DFT results

- rhombohedral SrFeTiP3O12 (R3c): r2SCAN+U C11 180 GPa, C12 78.2 GPa, C13 95.7 GPa, C33 220 GPa, C44 53.2 GPa, C14 -13.8 GPa
- hexagonal Ga3Pd2NiMg3 (P-62m): DFT-r2SCAN C11 160 GPa, C12 84.2 GPa, C13 81.3 GPa, C33 100 GPa, C44 56.5 GPa
- C26H40P2 (P-1): r2SCAN+rVV10 C11 14.8 GPa, C12 6.3 GPa, C13 8.4 GPa, C22 21.0 GPa, C23 8.0 GPa, C33 18.0 GPa
- orthorhombic C10H8Br2CdN2 (Pban): r2SCAN+rVV10 C44 0.7 GPa, C55 1.2 GPa, C66 0.6 GPa